With r²SCAN, we obtain for Cu4PdO5(151) (Cccm) an ionisation energy of 5.44 eV. With r²SCAN, we obtain for Pt8CrO4(SO4)7(001) (P-4) (non-spin-polarized) an ionisation energy of 5.07 eV. With r²SCAN, we obtain for Sr9La6Al6Re2Tc2O35(001) (C2/m) an ionisation energy of 3.39 eV. With r²SCAN, we obtain for MnCr2VTe4(101) (P-1) an ionisation energy of 5.02 eV. With r2SCAN+rVV10, we obtain for HgSnS(10-1) (P21/m) an ionisation energy of 4.29 eV. Calculations on La2CuGaO6(01-18) (R32) with r2SCAN+U yield an ionisation energy of 6.26 eV. Calculations on ZrOS(001) (Pnma) with r²SCAN yield an ionisation energy of 7.03 eV. With r2SCAN+U, we obtain for the (011) surface of CrMoO3 (P2/c) an ionisation energy of 4.67 eV. Calculations on the (100) surface of SrCu2S2 (I41/amd) with r²SCAN yield an ionisation energy of 4.60 eV. With r²SCAN, we obtain for Sr3Al2O6(001) (I4/mmm) an ionisation energy of 3.66 eV. Calculations on the (110) facet of C5A3 (Ca5Al6O14) with r²SCAN yield an ionisation energy of 5.82 eV. Calculations on Ge3N4(0001) (P-3m1) with r²SCAN yield an ionisation energy of 7.03 eV. With r2SCAN+rVV10, we obtain for BaIn2BiSb(111) (P2/m) an ionisation energy of 3.96 eV. With r²SCAN, we obtain for the (010) facet of Mg2(CH2O2N)(BO3) (Ama2) an ionisation energy of 7.24 eV. Calculations on the (001) surface of Hg3BeSe4 (I-42m) with r2SCAN+rVV10 yield an ionisation energy of 5.53 eV. Calculations on Cs4BaI6(11-20) (R-3c) with r²SCAN yield an ionisation energy of 5.72 eV. With r²SCAN, we obtain for the (100) surface of NaBe2BC2 (Pnma) an ionisation energy of 2.81 eV. With r2SCAN+rVV10, we obtain for the (10-12) surface of MgTe (P6422) an ionisation energy of 5.42 eV. With r2SCAN+U, we obtain for Mg3V7Si5O20(001) (C2/m) an ionisation energy of 3.91 eV. With r2SCAN+U, we obtain for HgNi4O5(01-18) (R-3m) an ionisation energy of 5.13 eV. With r²SCAN, we obtain for Sr4Ru2WO12(0001) (R-3) an ionisation energy of 4.38 eV. Calculations on Mn2SiO4(110) (I-42d) with r²SCAN yield an ionisation energy of 5.77 eV. Calculations on β-NaFeO2(100) with r²SCAN yield an ionisation energy of 4.33 eV. Calculations on CsK2NaGe2Si2(001) (Pnma) with r²SCAN yield an ionisation energy of 2.62 eV.